| Compound | Functional | Pd spin magnetic moment m_s [Bohr magnetons] |
|---|---|---|
| Pd | rev-vdW-DF2 | 0.14 |